Computed values

AuPtIrMn in Pmmm (same cell size and shape as TiIrPtAu) was studied in PBEsol (remark: without LO-TO splitting), where its maximum zone-center phonon frequency (no LO-TO splitting) equals 195 cm^-1.

TeSe$_2$ in C2 (+0.8% strain applied along the [010] axis) was studied in HSE06+D3 (remark: without LO-TO splitting), where its maximum zone-center phonon frequency (no LO-TO splitting) equals 237 cm^-1.

ordered Si$_{0.5}$Ge$_{0.125}$Sn$_{0.375}$ in R3 was studied in PBEsol (remark: without LO-TO splitting), where its maximum zone-center phonon frequency (no LO-TO splitting) equals 351 cm^-1.

Within PBEsol, ordered SnS$_{0.5}$Se$_{0.5}$ in I4$_1$/amd (same cell size and shape as Pb$_2$SSe) (remark: without LO-TO splitting) is found to have a maximum zone-center phonon frequency (no LO-TO splitting) of 146 cm^-1.